Simulation summary

crystal; symmetry; case; method; remark; result
alpha-Al2O3; -; Fe atom occupying an Al lattice site; r2SCAN; -; "Fe site-projected magnetic moment inside the PAW augmentation sphere, defect charge +1 1.84 Bohr magnetons; Fe site-projected magnetic moment inside the PAW augmentation sphere, defect charge 0 4.12 Bohr magnetons; Fe site-projected magnetic moment inside the PAW augmentation sphere, defect charge -1 3.59 Bohr magnetons; Fe site-projected magnetic moment inside the PAW augmentation sphere, defect charge -2 2.78 Bohr magnetons"
GeAsSe; Pnna; interstitial Fe; r²SCAN+rVV10; "a lower state may be missing; this charge state isn't settled"; "Fe site-projected magnetic moment inside the PAW augmentation sphere, defect charge +2 3.40 Bohr magnetons; Fe site-projected magnetic moment inside the PAW augmentation sphere, defect charge +1 2.89 Bohr magnetons; Fe site-projected magnetic moment inside the PAW augmentation sphere, defect charge 0 2.27 Bohr magnetons; Fe site-projected magnetic moment inside the PAW augmentation sphere, defect charge -1 1.82 Bohr magnetons; Fe site-projected magnetic moment inside the PAW augmentation sphere, defect charge -3 2.56 Bohr magnetons"
2H-WS2; -; Fe atom occupying a W lattice site; r²SCAN+rVV10; -; "Fe site-projected magnetic moment inside the PAW augmentation sphere, defect charge 0 2.12 Bohr magnetons; Fe site-projected magnetic moment inside the PAW augmentation sphere, defect charge -1 2.38 Bohr magnetons; Fe site-projected magnetic moment inside the PAW augmentation sphere, defect charge -2 2.69 Bohr magnetons; Fe site-projected magnetic moment inside the PAW augmentation sphere, defect charge -3 3.36 Bohr magnetons"